| formula | case | theory | remark | result |
|---|---|---|---|---|
| the reaction cyclo[C(CHCH3)CHCHCHCH]* → cyclo[C(CHCH2)CHCHCHCH]* + H* on Rh(111) | - | optB88-vdW//rev-vdW-DF2 | not checked against measurements | reaction energy with each species adsorbed separately -0.04 eV |
| the reaction SiCl2CH2CHCH2* → SiClCH2CHCH2* + Cl* on Ni-terminated δ-Ni2Si(100) (axes b < a < c) | - | rev-vdW-DF2 | not checked against measurements | reaction energy with each species adsorbed separately 0.02 eV |
| Si2H6(ads) → SiH3SiH2(ads) + H(ads) on Si-terminated PtSi(011) (axes b < a < c) | - | optB88-vdW//rev-vdW-DF2 | not checked against measurements | reaction energy with each species adsorbed separately -1.34 eV |
| the reaction Mo(acac)2* + O* → Mo(CH3C(O)CHC(CH2)O)(acac)* + OH* on Mo(321) | acac: acetylacetonate | r2SCAN+rVV10//rev-vdW-DF2 | this method puts whole depositions too far uphill | reaction energy with each species adsorbed separately -0.09 eV |
| amorphous WO3 with 4.1 OH/nm² (model of the native oxide on W) | reaction Ru(PhEt)(Et-chd) → C16H21Ru* + H* (by C-H scission; Ru(PhEt)(Et-chd) = (1-ethyl-1,4-cyclohexadiene)(ethylbenzene)ruthenium), lateral cell area: 1.46 nm² | rev-vdW-DF2//r2SCAN+rVV10 | not checked against measurements; one patch of a glass that a learned potential made; the path runs on past a lower product | energy change of reaction from isolated reactants to adsorbed products 0.21 eV |
| CH2CCH* + O* -> CHCCH* + OH* on W (110) | - | rev-vdW-DF2 | not checked against measurements | reaction energy with each species adsorbed separately 1.08 eV |
| elementary step CNH2* → NH2* + C* on C54-TiSi2(131) with Si/Ti termination (indexed with a < b < c) | - | RPBE//rev-vdW-DF2 | not checked against measurements; the surface itself rearranges | reaction energy with each species adsorbed separately -0.08 eV |
| Al(CH3CH(CH2)CH3)Cl2* → AlCl2* + CH3CH(CH2)CH3* over the Al/Rh-terminated RhAl (110) surface | - | rev-vdW-DF2 | this method puts whole depositions too far uphill | reaction energy with each species adsorbed separately 0.11 eV |
| decomposition of adsorbed cyclo[CH(SiCl)CHCHCHCH] to adsorbed cyclo[CH(Si)CHCHCHCH] and adsorbed Cl on Si-terminated IrSi(011) (cell axes b < a < c) | - | RPBE//rev-vdW-DF2 | not checked against measurements | reaction energy with each species adsorbed separately -0.32 eV |
| B/P co-doped amorphous silica (3 B and 2 P per 14 Si, Si28B6P4O75 supercell) | reaction Si-O + H2O → Si-OH + H-O of one molecule with one Si-O bond, at a typical Si–O–Si linkage of 144°, breaking bond 1.61 Å, target Si bonded to 4 O, leaving O to 2 Si | r2SCAN on r2SCAN+rVV10 geometries | the same calculation in r2SCAN+rVV10 missed its lab check on reaction energies; the glass is a bond-switching model | reaction energy ΔE referenced to the isolated molecule and the bare glass, negative if favorable 0.67 eV |
| otherwise clean silicon (001)-(2×1) surface | reaction SiH3* → SiH2* + H* (decomposition of an adsorbed fragment; the group's H moves to a surface Si atom that is three or more bonds from its site, and its Si atom bonds to a surface Ge atom that is bonded to its site) at the two atoms of one dimer (Si-SiH3 and Ge-H), 2.36 nm² slab cell | HSE06-D3(BJ)//r2SCAN+rVV10 | not checked against measurements; a bare dimer is flat rather than buckled in some state; its electronic state is in doubt | Δ_rE 0.08 eV; reaction energy to the product, at the best site found -0.83 eV |
| a-HfO2 with an OH site density of 6.7 sites/nm² | reaction [C5H7O2]* + Hf(MeCp)2Me(OMe) → Me* + [C5H7O2]Hf(MeCp)2(OMe)* (Hf(MeCp)2Me(OMe) = methoxo(methyl)bis(methylcyclopentadienyl)hafnium) at a full inhibitor layer of acetylacetone (enol) (bound by Hacac + OH* → C5H7O2* + H2O; 3.3 per nm²), lateral cell area: 1.19 nm² | HSE06-D3(BJ)//r2SCAN+rVV10 | not checked against measurements; a product has no bond to the surface, and might desorb; one patch of a glass that a learned potential made | energy change of reaction from isolated reactants to adsorbed products -0.01 eV |
| the reaction H2O* → OH* + H* on Al/Co-terminated CoAl(110) | - | rev-vdW-DF2 | not checked against measurements | reaction energy with each species adsorbed separately -1.15 eV |
| elementary step Ir(CH2CHCH2)3* → Ir(CH2CHCH2)2(CH2CHCH)* + H* at the Al/Ir-terminated (110) surface of IrAl | - | r2SCAN+rVV10//rev-vdW-DF2 | this method puts whole depositions too far uphill | reaction energy with each species adsorbed separately -2.95 eV |
| elementary step AlH3Br* + ScBr2* → AlH2Br* + ScHBr2* on Al/Sc-terminated Al3Sc(111) | - | r2SCAN+rVV10//rev-vdW-DF2 | this method puts whole depositions too far uphill | reaction energy with each species adsorbed separately -0.44 eV |
| the reaction RhCl(PF3)2* → Rh(PF3)2* + Cl* on Si-terminated MnP-type RhSi(011) (axes b < a < c) | - | rev-vdW-DF2 | this method puts whole depositions too far uphill | reaction energy with each species adsorbed separately -0.58 eV |
| Ta(NH2)(HI)I* → Ta(NH2)I* + HI* on the N-terminated ε-TaN(10-11) surface | - | r2SCAN+rVV10//rev-vdW-DF2 | this method puts whole depositions too far uphill | reaction energy with each species adsorbed separately -0.48 eV |
| adsorbate-free (010) face of NiSi (Miller indices referred to the Pnma cell with b shortest) | reaction HfCl4 → HfCl3* + Cl* at a full inhibitor layer of butanethiol (bound by BuSH → C4H9S* + H*; 4.4 per nm²), less one molecule per cell,, lateral cell area: 1.13 nm² | r2SCAN+rVV10 | not checked against measurements; other bonds change too; the reference layer relaxed to a lower form; the slab has a lower form | energy change of reaction from isolated reactants to adsorbed products -0.84 eV |
| AlN(0001) with three NH2 and one NH3 per four surface Al atoms | reaction RuCpEt(CO)2 → Ru(C5H5)Et(CO)* + CO (RuCpEt(CO)2 = dicarbonyl(cyclopentadienyl)(ethyl)ruthenium), lateral cell area: 1.00 nm² | ωB97M-V//r2SCAN+rVV10 | not checked against measurements; the polar slab has an unscreened field | energy change of reaction from isolated reactants to adsorbed products 0.62 eV; reaction energy from the separated reactants to the separated products 0.82 eV; desorption energy of the gaseous by-product 0.20 eV |
| reaction Co(iPr-amd)2* → Co(iPr-amd)* + iPr-amd* on Si-terminated CoSi2(111) | iPr-amd: N,N'-diisopropylacetamidinate | r2SCAN+rVV10//rev-vdW-DF2 | this method puts whole depositions too far uphill; may be bound too weakly, as this method favours another spin | reaction energy with each species adsorbed separately -2.35 eV |
| the reaction cyclo[C(CHCH)CHCHCHCH]* → cyclo[C(CHC)CHCHCHCH]* + H* on Al-terminated RuAl(100) | - | rev-vdW-DF2 | not checked against measurements | reaction energy with each species adsorbed separately 0.78 eV |
| reaction Mo(NH3)* → Mo* + NH3* on Mo/N-terminated β-Mo2N(001) | - | RPBE//rev-vdW-DF2 | this method puts whole depositions too far uphill; the program warned about an electronic state | reaction energy with each species adsorbed separately 0.28 eV |
| mono-Br-terminated Si(100)-(2×1) (one Br bonded to each dimer atom) | etch step (*Si)SiBr3 → *SiBr + SiBr2(g) (SiBr2 leaving; once the site has reacted with 2 HBr), lateral cell area of 1.18 nm² | HSE06-D3(BJ)//r2SCAN+rVV10 with a CCSD(T) cluster correction | r2SCAN+rVV10 missed its lab check on desorption; includes the strain of a crowded layer | energy of reaction with the products at infinite separation 0.72 eV; product desorption energy 0.56 eV |
| transfer of one H atom from adsorbed Cp to the Si-terminated TaSi2(10-12) surface to leave adsorbed cyclo[CCHCHCHCH] | - | RPBE//rev-vdW-DF2 | not checked against measurements | reaction energy with each species adsorbed separately -0.14 eV |
| a-InGaZnO4 with an OH site density of 6.9 sites/nm² | reaction O-H* + Hf(NMe2)4 → O-Hf(NMe2)3* + HNMe2 (Hf(NMe2)4 = tetrakis(dimethylamido)hafnium) at a full inhibitor layer of butanethiol (bound by BuSH + OH* → C4H9S* + H2O; 5.2 per nm²), less one molecule per cell,, lateral cell area: 1.16 nm² | HSE06-D3(BJ)//r2SCAN+rVV10 | not checked against measurements; a surface atom is drawn up, over an unknown barrier; one patch of a glass that a learned potential made; the slab has a lower form | energy change of reaction from isolated reactants to adsorbed products 0.33 eV; reaction energy from the separated reactants to the separated products -0.01 eV |
| adsorbate-free InN(11-20) | reaction Mg (adatom) + In (top layer) → Mg (top layer) + In (adatom) (an adatom's exchange into the top layer), 1.40 nm² slab cell | HSE06-D3(BJ)//r2SCAN+rVV10 | not checked against measurements | Δ_rE -1.18 eV |
| model native oxide of Mo: a-MoO3, 4.1 OH nm⁻² | reaction O-H* + SiMe3(NMe2) → O-SiMe3* + HNMe2 (SiMe3(NMe2) = (dimethylamino)trimethylsilane), lateral cell area: 1.46 nm² | rev-vdW-DF2//r2SCAN+rVV10 | not checked against measurements; one patch of a glass that a learned potential made | reaction energy from the separated reactants to the separated products -0.95 eV |
| reaction dmap* → CH3N(CH2)CH2CH(CH3)O* + H* on Ni(111) | dmap: 1-dimethylamino-2-propoxide | RPBE//rev-vdW-DF2 | not checked against measurements | reaction energy with each species adsorbed separately 0.28 eV |
| H atom transfer from adsorbed CH2N to the Al-terminated Al3Ti(110) surface, leaving HCN* | - | RPBE//rev-vdW-DF2 | not checked against measurements | reaction energy with each species adsorbed separately 0.87 eV |
| the reaction Al(dmap)(CH3)* → Al(dmap)* + CH3* on Cu(111) | dmap: 1-dimethylamino-2-propoxide | r2SCAN+rVV10//rev-vdW-DF2 | this method puts whole depositions too far uphill | reaction energy with each species adsorbed separately 0.36 eV |
| I atom transfer from adsorbed AlH3I to the Al-terminated Al3Ta(110) surface, leaving AlH3* | - | RPBE//rev-vdW-DF2 | this method puts whole depositions too far uphill | reaction energy with each species adsorbed separately -0.16 eV |
| unpassivated GaN(10-10) surface | etch step *GaCl + Cl2(g) → *GaCl-Cl + Cl (on 1 N) (Cl2 splitting its Cl-Cl bond; once the site has reacted with 1 Cl2), lateral cell area of 0.99 nm² | HSE06-D3(BJ)//r2SCAN+rVV10 | not checked against measurements; other bonds change too; the product is barely a minimum; the product isn't quite the equation's | ΔE from the separated reactants to the product -2.39 eV |